Calculated properties

Calculations on La-site Hf in LaPtAs in P-6m2, no. 187 (1/12 substitution) with HSE06 yield an average DOS within approximately ±0.4 eV of the Fermi level of 0.277 states/eV per atom.
With r2SCAN+SOC, we obtain for Ti2Pd2Au2InAl in P-4m2 an average DOS within approximately ±0.4 eV of the Fermi level of 0.547 states/eV per atom.
With rMS-RPBEl, we obtain for Ti4AuC2As in P-6m2, no. 187 an average DOS within approximately ±0.4 eV of the Fermi level of 0.617 states/eV per atom.
Calculations on Ca2Pt2GaSn3 in Cm, no. 8 with AM05 yield an average DOS within approximately ±0.4 eV of the Fermi level of 0.345 states/eV per atom.